Computed values

compound, space group, case, method, remark, result
alpha-quartz silicon dioxide, P3221, "Hf substituting for Si next to a H interstitial defect (Hf_Si–H_i), charge +1, C1 symmetry, local vibrational mode: the only one found about its light atoms, mainly a stretch of O-H", DFT-r2SCAN, further local modes may be missing, share of the mode's kinetic energy (on the defect's H) 0.94; share of the mode's kinetic energy (on an O 0.99 Å from the defect's H) 0.06; angle of the motion from the c axis (for the defect's H) 86 degrees
low-density amorphous structure of InGaZnO4 at 5.53 grams per cubic centimetre, -, "In atom (bonded to 5 O at 2.04 to 2.24 Å), sample 4, generated by quenching, no defect introduced", HSE06 on r2SCAN geometries, "such values missed their lab check, which had only other elements; a learned potential made the glass; the sign means little, as η is near 1", quadrupole coupling C_Q of ¹¹⁵In -403 MHz
amorphous Al2O3 with 7.2×10¹⁴ OH/cm², -, "reaction O-H* + MoO2Cl2 → O-MoO2Cl* + HCl at a full inhibitor layer of CF3C2H4SH (bound by CF3C2H4SH + OH* → C3H4SF3* + H2O; 2.7 per nm²), less one molecule per cell,, 10 Pa gas pressure, 1.11 nm² cell", transition-state theory on optB88-vdW//r2SCAN+rVV10, "not checked against measurements; from a constrained structure, not a true saddle; one patch of a glass that a learned potential made; the slab has a lower form; with estimated vibrations", "log10 of the net rate per site in s⁻¹, ignoring competing reactions (250 °C) 0.1; log10 of the net rate per site in s⁻¹, ignoring competing reactions (400 °C) 0.1; log10 of the net rate per site in s⁻¹, ignoring competing reactions (550 °C) 0.1"
Ge, Fd-3m, "interstitial Cu at the extrinsic stacking fault on (111), charge +1, relative to its lowest site in the bulk", HSE06 on r2SCAN geometries (VASP), not checked against measurements, "site energy (1.7 Å from the fault's middle, beside 6 Ge) -0.062 eV"
"three-coordinated Si defect (2 × N, 1 × O neighbors) near the interface of Si(001) with Si4O5N2", -, "4.1 Å into the amorphous Si4O5N2 from interface 1, total charge 0, reaction: Si-H + HF → Si-F + H2", HISS, "one path at one site in one model; an end point may not be fully relaxed; more than one step, with one saddle converged; not checked against measurements", forward barrier 1.19 eV
aqueous ligand substitution [Sn(OH)4(H2O)2] + C2H4O2 → [Sn(C2H3O2)(OH)3(H2O)2] + H2O, -, "ligand, in any protonation state: acetate", LC-ωPBE-D3(BJ)/SMD//B3LYP-D4 with no outer waters, "not checked against measurements, and ωB97M-V/SMD's mean absolute error on binding constants is 8.1 log units", log10 of the equilibrium constant at 25 °C 2.2
the reaction C2* → 2 C* on Co/Si-terminated CoSi(100) precovered with 15.4 Si per nm², -, 1.17 nm² cell, optB88-vdW//rev-vdW-DF2, not checked against measurements; the surface itself rearranges, reaction energy (each species adsorbed separately) -0.78 eV
stepped Ru(10-15) with one Ru atom at a depth of 2.3 Å replaced by Br, -, -, r2SCAN+rVV10 on rescaled rev-vdW-DF2 geometries, "the same calculation in rev-vdW-DF2 missed its lab check on pure metals; metastable, as the impurity lies over 1 eV lower away from the site", "substitution energy (Br taken from gaseous HBr minus ½ H2, Ru returned to solid Ru) 4.22 eV; segregation energy (from the like site 3.9 Å deep, negative if this site is favored) -0.26 eV"
Ru interstitial in a-HfSiO4, -, "charge state +3, ground-state site in each structural model, averaged over models", DFT-r2SCAN, this method missed its lab check; a learned potential made the glass, distance from Ru to its nearest atom 1.93 Å
amorphous Si3N4 surface with 4.3 NH2 nm⁻² and 4.3 NH nm⁻², -, "RuO4 adsorbed on a full inhibitor layer of acetylacetone (enol) (bound by Hacac + NH2* → C5H7O2* + NH3; 3.4 per nm²), less one molecule per cell,, supercell area of 1.16 nm²", transition-state theory on optB88-vdW//r2SCAN+rVV10, not checked against measurements; one patch of a glass that a learned potential made; the slab has a lower form; with estimated vibrations, Arrhenius activation energy of molecular desorption (250 °C) 0.58 eV; log10 of the rate constant of molecular desorption in s⁻¹ (150 °C) 8.5; log10 of the rate constant of molecular desorption in s⁻¹ (250 °C) 9.9; log10 of the rate constant of molecular desorption in s⁻¹ (350 °C) 10.7
monoclinic hafnium dioxide, -, "Bi substituting for Hf (Bi_Hf), spin-polarized, total moment 1 μB at charge state 0 and 0 μB at charge state -1", DFT-r2SCAN, one charge is never the lowest (negative U); such energies were too low in their lab check, vertical emission energy if radiative (electron capture at charge 0) 2.42 eV; vertical photoionization energy (electron release from charge -1) 4.04 eV
the reaction AlH(CH3)* → Al(CH3)* + H* on Al-terminated γ-TiAl(110), -, -, rev-vdW-DF2, this method puts whole depositions too far uphill, reaction energy (each species adsorbed separately) -0.55 eV
reaction Ni(tmeda)Cl2* → Ni(CH3N(CH2)CH2CH2N(CH3)CH3)Cl2* + H* on Al/Ni-terminated NiAl(110) precovered with 12.2 Al per nm², -, "1.64 nm² cell, tmeda: tetramethylethylenediamine", optB88-vdW//rev-vdW-DF2, "the same calculation in rev-vdW-DF2 missed its lab check on clean surfaces' barriers; only an estimate, as no saddle converged; it binds differently on the clean surface", "energy of the transition state less that on the clean surface, both relative to the gas -1.06 eV"
MoF6 adsorbate on the clean (110) surface of molybdenum, -, "coverage 0.89 per nm², reacted: split into MoF4 (on Mo) and 2 × F (on Mo), 2 Mo-F bonds opened", r2SCAN+rVV10, this method missed its lab check; other products may be lower, reactive adsorption energy from the gas (negative if exothermic) -5.95 eV
Ru substituting for Al at the coincidence interface of RuAl(110) with Ta-terminated WC-type TaN(0001), -, "one antisite atom per 1.51 nm², matched at 6:10 surface cells, rotated by 24.7°, TaN strained by 1.6% and -0.5%", DFT-r2SCAN, "not checked against measurements; an idealized interface, with no sites tried inside the TaN; the host has moments that may be an artifact; may not be fully relaxed; the conductor would break within itself first", free-surface segregation energy from a substitutional site in bulk RuAl (negative if bound) (antisite atom on the RuAl fracture surface) -0.17 eV
H at an interstitial site in amorphous In-Ga-Zn oxide (In:Ga:Zn = 2:2:1 at. ratio), -, mean over O sites coordinated by 2 In and 1 Ga, DFT-r2SCAN, a learned potential made the glass; not checked against measurements, energy relative to the average O site (charge +1) -0.08 eV
reaction SiFCH3* → CH3* + SiF* on Ru/Si-terminated CsCl-type RuSi(110), -, -, optB88-vdW//rev-vdW-DF2, not checked against measurements, reaction energy (each species adsorbed separately) 0.83 eV
lone ruthenium atom on a free-standing one-layer 1H-MoSe2 membrane with a small pore of two neighbouring missing Se columns, -, -, HSE06+rVV10 on r2SCAN+rVV10 geometries, not checked against measurements; a trap on the path costs more to leave; leaving the opening costs more, barrier to pass through the sheet from where it lands 1.08 eV
C DB backed by three Si atoms near the 4H-SiC(1-100)/SiO2 interface, -, distance 0.4 Å from interface 1 into 4H-SiC, TASK, one site in one model; the same calculation in HSE06 failed its lab check, transition level above valence band of 4H-SiC (0/-1) 1.34 eV
aqueous [Y(H2O)8]³⁺, -, "square antiprismatic, singlet", ωB97M-V/SMD//B3LYP-D4 with no outer waters, -, lowest Wiberg bond order from Y to water 0.31; highest Wiberg bond order from Y to water 0.32
gas-phase dissociative ionization e⁻ + SnMe3(NHMe) → SnMe2(NHMe)⁺ + CH3 + 2 e⁻, -, -, PBE0-D3(BJ)//ωB97X-D3(BJ), not checked against measurements, thermochemical threshold energy at 0 K 8.78 eV
gaseous HfCp(NH2)2, -, name: diamido(cyclopentadienyl)hafnium, PBE0-D3(BJ)//ωB97X-D3(BJ), not checked against measurements, vertical ionization energy 5.81 eV; adiabatic ionization energy 5.52 eV
bare Cu(111), -, "O atom (in MoO2; bonded to Mo, and to Cu of the surface) of the adsorbed product of the step MoO2Cl* → MoO2* + Cl* (earlier: MoO2Cl2 dissociates at its bond to Cl), coverage 1.14 per nm²", RPBE ΔSCF on r2SCAN+rVV10 geometries, "its lab check passed, but had no case like this; the product may have lower forms", "core-level O 1s binding energy (from the Fermi level, calibrated to one measured line) 529.53 eV"
[BiF5]2- in aqueous media, -, "distorted square-pyramidal environment, total spin 0", B3LYP-D4/C-PCM with no outer waters, -, shortest bond length from Bi to F 2.136 Å; longest bond length from Bi to F 2.261 Å